1. monoclinic ZrO2 (P21/c), Os on Zr's site, charge -3, spin 1/2, about C1 symmetry, nucleus: Zr with 7 O at 2.05 to 2.36 Å, 3.65 Å from the atom with the most spin: r2SCAN on HSE06 geometries (remark: hardly checked against measurements for such a metal; this charge is never the stable one; the isotropic part is numerically unsure by about 3 MHz; the isotropic part lacks core polarization; in a test radical the isotropic part was over 25% off the all-electron value) ⁹¹Zr isotropic hyperfine coupling constant -5.48 MHz